Simulation summary

Crystal; Space group; Case; Functional; Result
Na; Im3̄m, No. 229; -; rSCAN; "mean density of states in a window of roughly ±0.2 eV centred on E_F 0.450 states/eV per atom; mean magnitude of the group velocity on the Fermi surface 11.08 10⁵ m/s"
TaTiSi4; F222; at 2.5 GPa; GGA-PBEsol; mean density of states in a window of roughly ±0.2 eV centred on E_F 0.256 states/eV per atom